DFT results

Li2SnO3 (Cmc21), (100) surface, 10.1 Å film; LDA; E_vac − E_VBM: 6.50 eV
triclinic vanadium(IV) oxide (P1̄, no. 2), (010) slab, thickness t = 5.0 Å; r2SCAN; E_vac − E_VBM: 5.24 eV
rhombohedral Ga₃B₂NP₄ (R3m, no. 160), (112̄0) slab, thickness t = 6.9 Å; WC; E_vac − E_VBM: 5.25 eV
orthorhombic In₃NP₂ (Cmc2₁, no. 36), (110) slab, thickness t = 7.7 Å; HISS; E_vac − E_VBM: 6.05 eV
aluminum chloride oxide, free-standing 2D crystal; PBEsol; E_vac − E_VBM: 8.07 eV
Cs5HBr4 (I4/mmm), (100) surface, 10.1 Å film; PBEsol; E_vac − E_VBM: 3.78 eV
tetragonal Zn₄BeS₅ (I4̄m2, no. 119), (100) slab, thickness t = 7.4 Å; mBEEF; E_vac − E_VBM: 6.55 eV
rhombohedral ordered Sn₀.₅Ge₀.₅Te (R3m, no. 160), free-standing 2D crystal, number of layers: 1; HSE06 (remark: doubtful); E_vac − E_VBM: 5.00 eV
Sb6S4Te5 (C2/m), sheet, 2 layers; r2SCAN; E_vac − E_VBM: 5.33 eV
perovskite CrInO₃, (100) slab, thickness t = 10.7 Å; HISS (remark: not the ground state); E_vac − E_VBM: 7.17 eV
tetragonal Mg₂GeSe₄ (I4̄2m, no. 121), (101) slab, thickness t = 10.5 Å; TASK; E_vac − E_VBM: 6.55 eV
orthorhombic CaBaSi (Pnma, no. 62), (010) slab, thickness t = 12.5 Å; rMS-RPBEl; E_vac − E_VBM: 2.57 eV
Pt₃MnO₈, free-standing 2D crystal; EV93; E_vac − E_VBM: 6.58 eV
Sr2LuBiO6 (P21/c), (010) surface, 5.9 Å film; HSE12s+SOC; E_vac − E_VBM: 5.97 eV
orthorhombic Ti₂ZrGeO₈ (Cmm2, no. 35), (100) slab, thickness t = 9.7 Å; LDA; E_vac − E_VBM: 7.70 eV
orthorhombic ZnMg₂O₃ (Cmmm, no. 65), (010) slab, thickness t = 19.1 Å; HSE06; E_vac − E_VBM: 5.24 eV
ScBr2I (C2/m), sheet, 2 layers; LDA; E_vac − E_VBM: 6.78 eV
MgCdZn2Te4 (P3m1), (11-20) surface, 4.4 Å film; LDA; E_vac − E_VBM: 5.88 eV
orthorhombic BiSr₂RbO₅ (Immm, no. 71), (100) slab, thickness t = 4.2 Å; r2SCAN+D3(BJ); E_vac − E_VBM: 4.37 eV
monoclinic BiLaO₃ (P2₁/c, no. 14), (010) slab, thickness t = 12.7 Å; PBEsol (remark: doubtful: the cells may differ in a second way, such as a distortion that only some of them made, so their differences needn't come from the stated change); E_vac − E_VBM: 4.86 eV
tetragonal V₂ZrCaO₈ (I4̄m2, no. 119), (100) slab, thickness t = 3.5 Å; SG4; E_vac − E_VBM: 6.95 eV
trigonal InGeO₃ (P3̄1m, no. 162), (101̄0) slab, thickness t = 18.5 Å; HSE06; E_vac − E_VBM: 6.22 eV
triberyllium dinitride, (101̄0) slab, ~7 Å thick; HISS; E_vac − E_VBM: 6.16 eV
monoclinic ULi₂Br₆ (C2/m, no. 12), (010) slab, thickness t = 11.7 Å; PBEsol+U; E_vac − E_VBM: 6.86 eV
RhTeCl (C2/m), sheet, 2 layers; r2SCAN+rVV10; E_vac − E_VBM: 5.57 eV
orthorhombic Bi₃LiO₄At₂ (Amm2, no. 38), (110) slab, thickness t = 7.9 Å; PBEsol; E_vac − E_VBM: 4.42 eV
Rh2O3 (Pbcn), (100) surface, 3.6 Å film; HSE06; E_vac − E_VBM: 5.35 eV
monoclinic Pb₂UTeO₈ (P2₁/c, no. 14), (001) slab, thickness t = 7.9 Å; HSE06; E_vac − E_VBM: 6.68 eV
monoclinic NiCuSrF₆ (C2, no. 5), (100) slab, thickness t = 10.8 Å; HSE06; E_vac − E_VBM: 8.36 eV
monoclinic V₂Ga₂O₇ (C2/m, no. 12), (110) slab, thickness t = 9.7 Å; HSE06; E_vac − E_VBM: 5.27 eV
MgSbSe₂Br, (110) slab, thickness ≈ 11 Å, indices referred to the ordered cell, I substituted for the outermost Br; mBEEF; E_vac − E_VBM: 6.16 eV
ZrS₂Br₂, Sb at the S position (Sb(S)) (site 1 of 2) in a sheet, Sb doping level: 8.33%; WC (remark: doubtful); E_vac − E_VBM: 5.45 eV